Within PBEsol on r2SCAN+rVV10 geometries, a polar Pca2_1 HfO2(001) slab between the N faces of two VN(111) electrodes shorted together (8 cation planes thick, rock-salt VN strained to fit the film, abrupt single-domain model, polarization counted from cubic fluorite) (remark: the same calculation in r2SCAN+rVV10 missed its lab check; an electrode reconstructed; includes any change in the interface's bonding) is found to have an n-type SBH difference between polarization states (away from minus toward the electrode) of -1.94 eV.
Within LDA on r2SCAN+rVV10 geometries, a polar Pca2_1 Hf0.5Zr0.5O2(001) slab between the N faces of two TiN(111) electrodes shorted together (10 cation planes thick, ordered alloy, rock-salt TiN strained to fit the film, abrupt single-domain model, polarization counted from cubic fluorite) (remark: the same calculation in r2SCAN+rVV10 missed its lab check; an electrode reconstructed; includes any change in the interface's bonding) is found to have an n-type SBH difference between polarization states (away from minus toward the electrode) of -1.52 eV.